Computed values

Formula, Symmetry, Case, Theory, Remark, Result
CaH2O2, P-3m1, "neutral Ca vacancy, 45-atom cell", SCAN, -, total spin moment per cell 2 Bohr magnetons; highest spin magnetic moment among all atomic sites 0.209 Bohr magnetons
Sn2Si5, #12, -, HSE06, -, computed max. energy gap near EF 0.666 eV; computed E_gap (HOMO-LUMO) 0.666 eV
Mg2TaN3(100) slab, #36, t_film = 15.2 Å, optB86b-vdW, doubtful: it includes the strain energy of another functional's geometry, surface energy 1.44 J m⁻²
Ba2Ag4BiAs3, #115, "neutral Ag(i) defect, supercell of 30 atoms", r2SCAN+SOC, -, D(E) averaged from about 0.4 eV below to about 0.4 eV above EF 0.210 states/eV per atom